Calculated properties

Compound & Space group & System & Theory & Remark & ¹⁷⁷Hf Fermi contact hyperfine interaction [MHz] & Axial part (A∥ − A$_{iso}$)/2 of the ¹⁷⁷Hf hyperfine tensor [MHz] \\
\hline
monoclinic HfO$_{2}$ & P2$_{1}$/c & carbon–carbon complex (CO–CO), charge +1, spin 1/2, on the O site with 3 Hf at a mean 2.08 Å and the O site with 3 Hf at a mean 2.08 Å, about C1 symmetry, nucleus: Hf with 5 O at 2.08 to 2.18 Å and 2 C at 2.22 to 2.29 Å, 2.29 Å from the atom with the most spin & HSE06 & hardly checked against measurements for such a metal; the orbital term is left out, and may be large; the isotropic part lacks core polarization & -25.5 & 16.0 \\